First-principles data

The (1 0 0) surface plane of Sc2Al3Ge2 in C2/m (14.4 Å film) was studied in LDA, where its E_vac − EF equals 4.10 eV.

The (1 1 0) surface plane of NbW4Mo5 in P4/mmm (8.9 Å film) was studied in HSEsol, where its E_vac − EF equals 4.82 eV.

Within HSEsol, the (11-20) surface plane of LaIrZn in P-6m2 (10.8 Å film) is found to have an E_vac − EF of 3.31 eV.

Within r2SCAN+D4, the (1 1 0) surface plane of Cu4Zn5 in I4/mmm (11.2 Å film) is found to have an E_vac − EF of 4.50 eV.